Calculated properties

[r2SCAN+rVV10] KSmTe2 (space group R-3m, #166), T = 300 K: lattice thermal conductivity within one 100 nm grain (a) = 2.9 W/(m K), lattice thermal conductivity within one 100 nm grain (b) = 2.9 W/(m K), lattice thermal conductivity within one 100 nm grain (c) = 1.4 W/(m K)
[r2SCAN+U] ClCo2H3O3 (space group C2/m, #12), T = 300 K: lattice thermal conductivity within one 100 nm grain (a) = 3.9 W/(m K), lattice thermal conductivity within one 100 nm grain (b) = 2.9 W/(m K), lattice thermal conductivity within one 100 nm grain (c) = 3.5 W/(m K)